| Crystal | Space group | Theory | Remark | Maximum polar-mode LO frequency ωLO [cm⁻¹] |
|---|---|---|---|---|
| Sr₃MgTa₂O₉ | P3̄m1, no. 164 | DFT (r2SCAN) | has imaginary modes | 880 |
| Mg3(BO3)(OH)3 | P63/m | DFT (r2SCAN) | - | 3806 |
| CaZrSi₂O₇ | C2, no. 5 | DFT (r2SCAN) | - | 1103 |
| SrCa(O₂)₂ | C2/m, no. 12 | DFT (r2SCAN) | - | 460 |
| Ba₃PtS₂ | Immm, no. 71 | r²SCAN and r²SCAN+rVV10 | - | 242 |
| KLaO2 | R-3m | DFT (r2SCAN) | - | 490 |
| Li₂NiO₃ | C2/m, no. 12 | r²SCAN+U | - | 697 |
| Eu7Cl2F12 | P-6 | r²SCAN and HSE06 | - | 383 |